compound & system & theory & remark & Cl-Sn distance at the transition state (a bond that the reaction forms) [Å] & Si-F distance at the transition state (a bond that the reaction forms) [Å] & Si-Cl distance at the transition state (a bond that the reaction breaks) [Å] & F-Sn distance at the transition state (a bond that the reaction breaks) [Å] & lower bound on the transition state's imaginary frequency [cm-1] \\
\hline
(001)-oriented SnF4 surface & ligand transfer F* + SiCl2(CH3)2 → Cl* + SiFCl(CH3)2, which hands Cl to a top Sn atom (originally bonded to 6 F), 1.65 nm² cell & r2SCAN+rVV10 & - & 2.42 & 2.02 & 2.43 & 2.06 & 128 \\
fluorinated rutile SnO2(110), with 9.3 F per nm² & ligand transfer F* + SiCl4 → Cl* + SiFCl3, which hands Cl to a top Sn atom (originally bonded to 5 O and 1 F), 1.29 nm² cell & r2SCAN+rVV10 & sensitive to the slab's thickness & 2.70 & 1.84 & 2.22 & 2.16 & 51 \\